Crystal  Symmetry  Functional  Result
AsCdIMg3Se2  P1  HSE06  crystal density 3.858 g/cm³; nearest-neighbor distance averaged over all atoms 2.594 Å; lattice parameter along the a axis 6.165 Å; lattice parameter b 6.167 Å; lattice parameter c 7.537 Å; average distance d_avg from Cd to the 3 nearest atoms 2.643 Å
Cl3CrF3La  Fmm2  HSE06  crystal density 2.942 g/cm³; nearest-neighbor distance averaged over all atoms 2.120 Å; lattice parameter along the a axis 8.320 Å; lattice parameter b 10.25 Å; lattice parameter c 9.380 Å; mean shortest distance from F to any other atom 1.917 Å